Ti2Ni9Ga (space group No. 123) by DFT-r2SCAN (remark: metallic, and in good metals electrons carry most of the heat) → bulk modulus divided by modulus of rigidity 2.10, longitudinal speed of sound 6.36 km/s, shear sound velocity 3.44 km/s, Debye velocity 3.83 km/s, Debye temperature (Θ_D) 509 K, minimum lattice thermal conductivity 1.5 W/(m K)
vanadium disulfide (space group No. 186) by r2SCAN+rVV10 → V 3d PDOS per atom integrated over occupied states 3.8, vanadium 3d band centre (filled states only, valence band top at zero) -2.77 eV, S 3p PDOS per atom integrated over occupied states 4.4, sulfur 3p band centre (filled states only, valence band top at zero) -3.39 eV
DyAuGe (space group No. 186) by DFT-r2SCAN → Drude plasma energy ħΩ_p 1.18 eV, rms electron group velocity at E_F 2.99 ×10⁵ m/s, ρλ 150 ×10⁻¹⁶ Ω m², min. plasma freq. 0.80 eV, largest principal plasma frequency 1.34 eV, resistivity × MFP along the best axis 122 ×10⁻¹⁶ Ω m²
LaEuPd4Si4 (space group No. 123) by DFT-r2SCAN → mean La Bader volume 20.5 Å3, mean Eu Bader volume 18.2 Å3, mean Pd Bader volume 19.2 Å3, mean Si Bader volume 16.3 Å3
Y2Cu2Zn15 (space group No. 166) by DFT-r2SCAN → interband ε_2 at 3 eV 19, interband ε_2 at 5 eV 6.4
SrRh3Ge2 (space group Imma) by DFT-r2SCAN → Drude plasma energy ħΩ_p 4.00 eV, rms electron group velocity at E_F 5.44 ×10⁵ m/s, ρλ 18.4 ×10⁻¹⁶ Ω m², min. plasma freq. 2.09 eV, largest principal plasma frequency 6.16 eV, resistivity × MFP along the best axis 8.38 ×10⁻¹⁶ Ω m²
Ca3La2Sb3O14 (space group No. 12) by DFT-r2SCAN → density of electronic states at ε_F 0.29 per eV per atom
Rh3InGa2 (space group No. 123) by DFT-r2SCAN → Rh 4d projected DOS at the Fermi level (states/eV per Rh atom) 0.36, In 5s projected DOS at the Fermi level (states/eV per In atom) 0.018, In 5p projected DOS at the Fermi level (states/eV per In atom) 0.17, Ga 4s projected DOS at the Fermi level (states/eV per Ga atom) 0.019, Ga 4p projected DOS at the Fermi level (states/eV per Ga atom) 0.12
InAlSb2 (space group P-4m2) by r2SCAN+rVV10 → distance to the convex hull 8 meV/atom, cohesive energy per atom 3.21 eV/atom, mass density 5.04 g/cc, ΔE_f with SOC -0.213 eV/atom
In2AlCrO6 (space group No. 146) by r2SCAN+U → 15 component of the elastic stiffness tensor in Voigt notation -13.7 GPa
monoclinic tungsten dioxide (space group No. 14) by r2SCAN+U → electron effective mass m* 1.60 m_0
Sr2AlO3F (space group P4/nmm) by r2SCAN shifted to the HSE06 gap → refractive index at 589 nm (E ⊥ c) 1.74, c-axis refractive index at 589 nm 1.76
Ca7H12At2 (space group No. 174) by DFT-r2SCAN → electron effective mass m* 2.40 m_0
SrMnO2Cl (space group No. 63) by DFT-HSE06 → largest magnitude of the magnetisation integrated over one Mn-centred atomic sphere 3.21 μ_B
La12Ni5Al (space group No. 71) by DFT-r2SCAN → Drude plasma energy ħΩ_p 2.03 eV, rms electron group velocity at E_F 2.31 ×10⁵ m/s, ρλ 29.5 ×10⁻¹⁶ Ω m², min. plasma freq. 1.97 eV, largest principal plasma frequency 2.11 eV, resistivity × MFP along the best axis 26.9 ×10⁻¹⁶ Ω m²
Cd3PuO6 (space group No. 2) by r2SCAN+U → avg. Bader charge (Cd) 1.34 e, avg. Bader charge (Pu) 2.67 e, avg. Bader charge (O) -1.12 e